First-principles data

At the r²SCAN level, Ca 2p core-level photoemission in gamma-dicalcium silicate (Pnma, orthorhombic) (reference: calcium, in space group 225) shows a core-level-to-VBM binding energy difference of 344.04 eV, a binding energy shift ΔE_B of -2.16 eV, an initial-state contribution to the core-level shift of -5.20 eV and a final-state contribution to the core-level shift of 3.04 eV.
According to HSE06, Mo 3d5/2 core-level photoemission in ordered MoSe₀.₅S₁.₅ (P3m1, trigonal) has a core-level-to-VBM binding energy difference of 227.62 eV.
At the HSE06 level, Te 3d5/2 core-level photoemission in B3 beryllium telluride shows a core-level-to-VBM binding energy difference of 569.40 eV.
At the HSE06 level, Ge 3d5/2 core-level photoemission in Ge3 O8 Sr2 (C2/m, monoclinic) shows a core-level-to-VBM binding energy difference of 28.21 eV.
According to HSE06, the Ga 2p3/2 core level of MgScGaS4 (Pnma) has a core-level-to-VBM binding energy difference of 1113.25 eV.
According to HSE06, Ag 3d5/2 core-level photoemission in Ag2 In2 S3 Se1 (C2, monoclinic) has a core-level-to-VBM binding energy difference of 364.91 eV.
At the r²SCAN level, Bi 4f core-level photoemission in BiFeO₃ (bismuth ferrite) (R3m, rhombohedral) (reference: bismuth, in space group 166) shows a core-level-to-VBM binding energy difference of 157.63 eV, a binding energy shift ΔE_B of 0.63 eV, an initial-state contribution to the core-level shift of -0.45 eV and a final-state contribution to the core-level shift of 1.08 eV.
According to r²SCAN, Ga 2p core-level photoemission in alpha-Ga₄GeO₈ (C2/m, monoclinic) (reference: gallium, in space group 64) has a core-level-to-VBM binding energy difference of 1115.52 eV, a binding energy shift ΔE_B of -0.88 eV, an initial-state contribution to the core-level shift of -3.13 eV and a final-state contribution to the core-level shift of 2.25 eV.
At the r²SCAN level, Sn 3d core-level photoemission in kesterite-type CZTS (reference: white tin, in space group 141) shows a core-level-to-VBM binding energy difference of 486.39 eV, a binding energy shift ΔE_B of 1.49 eV, an initial-state contribution to the core-level shift of 0.81 eV and a final-state contribution to the core-level shift of 0.68 eV.
According to r²SCAN, In 3d core-level photoemission in orthorhombic barium indate (reference: indium, in space group 139) has a core-level-to-VBM binding energy difference of 443.16 eV, a binding energy shift ΔE_B of -0.74 eV, an initial-state contribution to the core-level shift of -2.32 eV and a final-state contribution to the core-level shift of 1.58 eV.
At the HSE06 level, S 2p3/2 core-level photoemission in 2H-zinc sulfide shows a core-level-to-VBM binding energy difference of 160.32 eV.
According to r²SCAN, the Se 3d core level of W7MoSe16 (P-6m2) (reference: 2H-NbSe2, in space group 194) has a core-level-to-VBM binding energy difference of 54.15 eV, a binding energy shift ΔE_B of 1.05 eV, an initial-state contribution to the core-level shift of 0.63 eV and a final-state contribution to the core-level shift of 0.41 eV.
According to r²SCAN, Ge 3d core-level photoemission in stannite copper zinc germanium sulfide (I4̄2m, tetragonal) (reference: germanium, in space group 227) has a core-level-to-VBM binding energy difference of 30.69 eV, a binding energy shift ΔE_B of 1.33 eV, an initial-state contribution to the core-level shift of 1.19 eV and a final-state contribution to the core-level shift of 0.14 eV.
At the r²SCAN level, Ti 2p core-level photoemission in O7 Sc2 Ti2 (C2/m, monoclinic) (reference: titanium, in space group 194) shows a core-level-to-VBM binding energy difference of 454.61 eV, a binding energy shift ΔE_B of 0.81 eV, an initial-state contribution to the core-level shift of -1.42 eV and a final-state contribution to the core-level shift of 2.23 eV.
According to r²SCAN, the Al 2p core level of MgAl2O4 spinel (Fd-3m) (reference: aluminium, in space group 225) has a core-level-to-VBM binding energy difference of 71.56 eV, a binding energy shift ΔE_B of -1.14 eV, an initial-state contribution to the core-level shift of -3.65 eV and a final-state contribution to the core-level shift of 2.51 eV.
At the HSE06 level, the Rh 3d5/2 core level of delafossite AgRhO2 (R-3m) shows a core-level-to-VBM binding energy difference of 306.24 eV.